Computed values

crystal  system  functional  remark  E_B(I 3d5/2) (E_F = 0, calibrated to one experimental line) [eV]
clean Rh(111)  I atom (in I3Ti; bonded to Ti, and to Rh of the surface) of reacted TiI4 (split into I3Ti (on Rh) and I (on Rh)), surface coverage 1.01 nm⁻²  PBEsol ΔSCF on r²SCAN+rVV10 geometries  its lab check passed, but had no case like this; other products may be lower  619.52